Simulation summary

## the gas-phase dissociative electron attachment e⁻ + ZnMe(StBu) → Zn(StBu) + CH3⁻
PBE0-D3(BJ)//ωB97X-D3(BJ) results
remark: not checked against measurements
thermodynamic threshold (T = 0 K): 3.08 eV

## gas-phase dissociative electron attachment e⁻ + tBuSH → StBu⁻ + H, parent molecule: tert-butanethiol
CCSD(T)//ωB97X-D3(BJ) results
remark: not checked against measurements
thermodynamic threshold (T = 0 K): 1.65 eV

## electron-impact fragmentation of CF$_3$CH$_2$CF$_3$ gas into the cation CF$_3$CH$_2$CF$_2$⁺ and the atomic anion F⁻, parent molecule: 1,1,1,3,3,3-hexafluoropropane
ωB97M-V//ωB97X-D3(BJ) results
remark: not checked against measurements
thermodynamic threshold (T = 0 K): 10.21 eV

## gas-phase dissociative electron attachment e⁻ + Hf(MeCp)(NMe2)2 → Hf(NMe2)2⁻ + MeCp
ωB97M-V//ωB97X-D3(BJ) results
remark: not checked against measurements
thermodynamic threshold (T = 0 K): 4.21 eV

## gas-phase dissociative electron attachment e⁻ + Mo(O)EtCl → Mo(O)Et⁻ + Cl
CCSD(T)//ωB97X-D3(BJ) results
remark: not checked against measurements; some of this molecule's thresholds have a large triples correction; a ground state's spin is unsure
thermodynamic threshold (T = 0 K): 3.63 eV

## the gas-phase ion-pair formation e⁻ + GaH2Ph → GaHPh⁺ + H⁻ + e⁻
PBE0-D3(BJ)//ωB97X-D3(BJ) results
remark: not checked against measurements
thermodynamic threshold (T = 0 K): 8.98 eV

## polar dissociation of an isolated GaF(NH$_2$) molecule to GaF⁺ and NH$_2$⁻ by electron impact
PBE0-D3(BJ)//ωB97X-D3(BJ) results
remark: not checked against measurements
thermodynamic threshold (T = 0 K): 11.16 eV

## capture of a free electron by vapor-phase AsH$_2$(SH) with dissociation to AsH$_2$⁻ + SH
CCSD(T)//ωB97X-D3(BJ) results
remark: not checked against measurements
thermodynamic threshold (T = 0 K): 1.28 eV

## gas-phase dissociative ionization e⁻ + SiH2=NH → SiH2⁺ + NH + 2 e⁻, parent molecule: silanimine
r²SCAN-D4//ωB97X-D3(BJ) results
remark: not checked against measurements
thermodynamic threshold (T = 0 K): 13.58 eV

## gas-phase dissociative electron attachment e⁻ + InCl2(NMe3) → InCl(NMe3)⁻ + Cl
r²SCAN-D4//ωB97X-D3(BJ) results
remark: not checked against measurements
thermodynamic threshold (T = 0 K): 2.31 eV

## electron-induced loss of a singly charged chlorine cation from gas-phase GeCl$_2$Br$_2$ leaving neutral GeClBr$_2$ and 2 free electrons
CCSD(T)//ωB97X-D3(BJ) results
remark: not checked against measurements
thermodynamic threshold (T = 0 K): 16.63 eV

## the gas-phase dissociative ionization e⁻ + SiF(NH3) → SiF⁺ + NH3 + 2 e⁻
B2GP-PLYP-D3(BJ)//ωB97X-D3(BJ) results
remark: not checked against measurements
thermodynamic threshold (T = 0 K): 8.08 eV

## gas-phase ion-pair formation e⁻ + AlCl3(py) → AlCl3⁻ + pyridine⁺ + e⁻, py: pyridine
ωB97M-V//ωB97X-D3(BJ) results
remark: not checked against measurements
thermodynamic threshold (T = 0 K): 9.62 eV

## gas-phase reaction e + Si$_2$H$_3$ → SiH⁺ + SiH$_2$ + 2e, parent molecule: disilenyl radical
r²SCAN-D4//ωB97X-D3(BJ) results
remark: not checked against measurements
thermodynamic threshold (T = 0 K): 11.00 eV

## the gas-phase dissociative ionization e⁻ + SiH2MeCl → SiHMeCl + H⁺ + 2 e⁻
B2GP-PLYP-D3(BJ)//ωB97X-D3(BJ) results
remark: not checked against measurements
thermodynamic threshold (T = 0 K): 17.42 eV

## gas-phase dissociative electron attachment e⁻ + SiF3(OiPr) → SiF3⁻ + OiPr
r²SCAN-D4//ωB97X-D3(BJ) results
remark: not checked against measurements
thermodynamic threshold (T = 0 K): 2.99 eV